Calculated properties

Formula; Case; Theory; Remark; Result
wurtzite GaN; Taᵢ center, spin-polarized, total moment 0 μB at charge state +5 and 1 μB at charge state +4; DD-r2SCAN; "the same atoms are lower as another defect; an unsure charge correction; such values missed their lab check"; "vertical emission energy if radiative (electron capture at charge +5) 2.05 eV; vertical photoionization energy (electron release from charge +4) 3.60 eV; vertical emission energy if radiative (hole capture at charge +4) 0.09 eV; vertical photoionization energy (hole release from charge +5) 1.64 eV"
alpha-quartz SiO₂; Ge_{Si}-Naᵢ associate, spin-polarized, total moment 1 μB at charge state 0 and 0 μB at charge state -1, not the lowest-energy structure but a metastable one at charge state 0; DD-r2SCAN; "it has rearranged away from the named sites; one charge is never the lowest (negative U); such values missed their lab check"; "vertical emission energy if radiative (electron capture at charge 0) 3.21 eV; vertical photoionization energy (electron release from charge -1) 6.17 eV; vertical emission energy if radiative (hole capture at charge -1) 4.41 eV; vertical photoionization energy (hole release from charge 0) 7.37 eV"